Computed values

compound & space group & functional & E$_{hull}$ [meV per atom] & cohesive energy of the solid [eV atom⁻¹] & ρ [g/cm³] & expt. \\
\hline
MgAl2O4 & R3m & r²SCAN & 31 & 6.12 & 3.59 & MgAl2O4 (Fd-3m): cohesive energy = 6.101 eV per atom; MgAl2O4 (spinel, Fd-3m): density = 3.58 g/cm³ (transparent ceramic) \\